At the r2SCAN on r2SCAN+rVV10 geometries level, a surface N atom (bonded to H and Si, and to Zr of the adsorbate; accepting an H bond from N; level with the adsorbate-free surface's top heavy atom) beside the adsorbed product of the step N-H* + Zr(NMe2)4 → N-Zr(NMe2)3* + HNMe2 on (101) face of alpha-cristobalite (SiO2) bearing 4.9 NH2 groups per square nanometer (surface coverage 0.61 nm⁻²) (remark: one of several forms of this termination; the surface is metastable, as it has a lower form; the product may have lower forms) shows a Bader atomic charge q(N) in the electronic ground state of -1.82 e and a final-state partial charge on N from Bader analysis, including the charge of the core hole of -1.47 e.
At the r²SCAN level, a pair made of magnesium replacing gallium and germanium replacing gallium in GaN (charge state 0) shows a Bader charge of one N atom 3.4 Å from the defect center of -1.72 e, a Bader charge of one Ga atom 3.5 Å from the defect center of 1.61 e, a 3-atom average of the Ga net atomic charge (Bader) at 4.2 Å from the defect center of 1.61 e and a Bader charge of one Ga atom 4.8 Å from the defect center of 1.61 e.
According to r²SCAN, one N atom captured by the C monovacancy in V2AlC (space group P63/mmc) (nitrogen with 6 V in its first coordination shell) has a QTAIM atomic charge q(N) of -1.67 e and a N Bader volume of 9.4 Å3.
According to r2SCAN on r2SCAN+rVV10 geometries, an N atom (bonded to 2 C and Zr, and to Hf of the surface; N-C 1.46 to 1.48 Å, N-Zr 2.37 Å, N-surface Hf 2.37 Å) of intact adsorbed ZrCp(NMe2)3 on bare monoclinic HfO2(-111) (coverage 0.76 per nm²) has a Bader atomic charge q(N) in the electronic ground state of -1.28 e, a final-state partial charge on N from Bader analysis, including the charge of the core hole of -1.21 e and a screening electrons gained by the adsorbate with the core hole (Bader count, which overstates charge transfer) of 0.21.
According to r2SCAN on r2SCAN+rVV10 geometries, a surface N atom (bonded to 3 Si; 2.0 Å below the adsorbate-free surface's top heavy atom; one of 2 alike) beside intact adsorbed acetic acid on clean β-Si3N4(10-10) surface (surface coverage 0.76 nm⁻²) (remark: at best metastable, as a reacted form is lower; a bond of the surface opens) has a Bader atomic charge q(N) in the electronic ground state of -2.31 e, a final-state partial charge on N from Bader analysis, including the charge of the core hole of -1.74 e and a range of initial-state N 1s core-level shifts among like atoms (max − min) of 0.12 eV.
According to r2SCAN on r2SCAN+rVV10 geometries, an N atom (in C2H8N, which has no bond to the surface; bonded to 2 H and 2 C; donating 2 H bonds to O) of reacted HNMe2 (turned into C2H8N (with H from the slab, with no bond to the surface)) on hydroxylated anatase TiO2(001) at a terminal OH coverage of 4.7 nm⁻² (surface coverage 0.78 nm⁻²) (remark: the real surface's full reconstruction is left out; other products may be lower) has a Bader atomic charge q(N) in the electronic ground state of -1.21 e, a final-state partial charge on N from Bader analysis, including the charge of the core hole of -1.24 e and a screening electrons gained by the adsorbate with the core hole (Bader count, which overstates charge transfer) of 0.17.
According to r²SCAN, an N atom (bonded to 5 Ti at 2.09 to 2.27 Å and 1 La at 2.87 Å; bonded to the added La; in the electrode's outer plane) at La on Hf's site (2.8 Å into the monoclinic HfO2(010) from the electrode's outer plane) in a stack of TiN(001)/m-HfO2(010)/TiN(001) stack with 3.7 extra O atoms per nm² (remark: one small model of the interface) has a net atomic charge of N from Bader analysis of the ground state of -1.73 e.
According to r2SCAN on r2SCAN+rVV10 geometries, an N atom (bonded to 2 C and Si, and to In of the surface) of intact adsorbed SiMe3(NMe2) on clean In0.5Ga0.5As(110) surface (surface coverage 0.69 nm⁻²) (remark: the alloy is an ordered stand-in) has a Bader atomic charge q(N) in the electronic ground state of -1.46 e, a final-state partial charge on N from Bader analysis, including the charge of the core hole of -1.31 e and a screening electrons gained by the adsorbate with the core hole (Bader count, which overstates charge transfer) of 0.23.
According to r2SCAN on r2SCAN+rVV10 geometries, an N atom (bonded to 2 C and Hf, and to Cu of the surface; one of 3 alike) of intact adsorbed HfCp(NMe2)3 on bare Cu(100) surface (surface coverage 0.99 nm⁻²) has a Bader atomic charge q(N) in the electronic ground state of -1.25 e, a final-state partial charge on N from Bader analysis, including the charge of the core hole of -1.20 e, a screening electrons gained by the adsorbate with the core hole (Bader count, which overstates charge transfer) of 0.60 and a range of initial-state N 1s core-level shifts among like atoms (max − min) of 0.07 eV.
According to r2SCAN on r2SCAN+rVV10 geometries, an N atom (in a molecule with no bond to the surface; bonded to 2 N; accepting an H bond from O) of intact adsorbed benzotriazole on Si(100)-(2×1), with one OH and one H on each dimer, and every OH on the same side of the row (coverage 0.85 per nm²) (remark: the surface is metastable, as it has a lower form; less sure, as electrons probably drifted into a level that the hole pulls down) has a final-state partial charge on N from Bader analysis, including the charge of the core hole of -0.37 e and a screening electrons gained by the adsorbate with the core hole (Bader count, which overstates charge transfer) of 0.11.
According to r2SCAN on r2SCAN+rVV10 geometries, an N atom (in C6H16NSi; bonded to 2 C and Si, and to Ga of the surface) of reacted SiH3(NiPr2) (split into C6H16NSi (on Ga and O) and H (on Ga)) on clean β-Ga2O3(010) surface (surface coverage 0.73 nm⁻²) (remark: the surface is metastable, as it has a lower form; other products may be lower) has a Bader atomic charge q(N) in the electronic ground state of -1.31 e, a final-state partial charge on N from Bader analysis, including the charge of the core hole of -1.23 e and a screening electrons gained by the adsorbate with the core hole (Bader count, which overstates charge transfer) of 0.32.